Computed values

G0W0@ωB97X-D3(BJ)//ωB97X-D3(BJ) run on gaseous Si(CH2Ph)F3, name: (benzyl)trifluorosilane (remark: not checked against measurements) finished: vertical ionization energy from occupied level 21 (counted from the HOMO, degenerate levels as one) = 22.5 eV, vertical ionization energy from occupied level 22 (counted from the HOMO, degenerate levels as one) = 23.7 eV, vertical ionization energy from occupied level 23 (counted from the HOMO, degenerate levels as one) = 24.7 eV, vertical ionization energy from occupied level 24 (counted from the HOMO, degenerate levels as one) = 26.8 eV, vertical ionization energy from occupied level 25 (counted from the HOMO, degenerate levels as one) = 37.6 eV, vertical ionization energy from occupied level 26 (counted from the HOMO, degenerate levels as one) = 38.4 eV